transition-state theory on RPBE//r²SCAN+rVV10 predicts that the etch step (*O)2(*SiF)SiF + HF(g) → (*O)2SiF2 + *SiHF (HF breaking the Si-Si dimer bond; O inserted in two of its back bonds) on Si(100)-(2×1), with one F on each dimer atom (1.18 nm² cell) (remark: r2SCAN+rVV10 missed its lab check on barriers) has a log₁₀ of the barrier-crossing rate (s⁻¹ per free site) from the gas phase at 25 °C and 1 Torr of -24.1, a log₁₀ of the barrier-crossing rate (s⁻¹ per free site) from the gas phase at 250 °C and 1 Torr of -12.5 and a log₁₀ of the barrier-crossing rate (s⁻¹ per free site) from the gas phase at 600 °C and 1 Torr of -6.3.
transition-state theory on RPBE//r²SCAN+rVV10 gives the reaction O-H* + TaCl5 → O-TaCl4* + HCl (first ligand exchange) on OH-terminated α-cristobalite SiO₂(101), 4.9 single SiOH/nm² (1.63 nm² cell) (remark: r2SCAN+rVV10 missed its lab check on barriers; the products lie above the transition state) a log10 r (r in s⁻¹ per free site), from the gas phase at 1 Torr and 200 °C of -9.2, a log10 r (r in s⁻¹ per free site), from the gas phase at 1 Torr and 300 °C of -7.7 and a log10 r (r in s⁻¹ per free site), from the gas phase at 1 Torr and 400 °C of -6.6.
transition-state theory on HSE06-D3(BJ)//r²SCAN+rVV10 gives the reaction Si2H6(g) → Si2H5* + H* (dissociative adsorption) at the two atoms of one dimer (bare Si and bare Si) on clean Si(001)-2x1, one subsurface Ge just under the site (2.36 nm² cell) (remark: r2SCAN+rVV10 missed its lab check on barriers) a log10 r (r in s⁻¹ per free site), from the gas phase at 1 Torr and 600 °C of 4.3, a log10 r (r in s⁻¹ per free site), from the gas phase at 1 Torr and 800 °C of 3.8, a log10 r (r in s⁻¹ per free site), from the gas phase at 1 Torr and 1000 °C of 3.5, a lg(k/s⁻¹), adsorbed state → TS, at 400 °C of 10.1, a lg(k/s⁻¹), adsorbed state → TS, at 600 °C of 10.4 and a lg(k/s⁻¹), adsorbed state → TS, at 800 °C of 10.6.
transition-state theory on HSE06-D3(BJ)//r²SCAN+rVV10 with a ωB97M-V cluster correction predicts that the etch step (*Ge)3GeBr + HBr(g) → (*Ge)2GeBr2 + *GeH (HBr breaking the Ge-Ge back bond) on bromine-terminated germanium (111) with one Ge-Br bond per top-layer atom (1.25 nm² cell) (remark: r2SCAN+rVV10 missed its lab check on barriers) has a log₁₀ of the barrier-crossing rate (s⁻¹ per free site) from the gas phase at 25 °C and 1 Torr of -55.4, a log₁₀ of the barrier-crossing rate (s⁻¹ per free site) from the gas phase at 250 °C and 1 Torr of -30.5, a log₁₀ of the barrier-crossing rate (s⁻¹ per free site) from the gas phase at 600 °C and 1 Torr of -17.2, a log₁₀[k(25 °C)/s⁻¹] for reaction from the adsorbed complex of -49.4 and a log₁₀[k(250 °C)/s⁻¹] for reaction from the adsorbed complex of -23.5.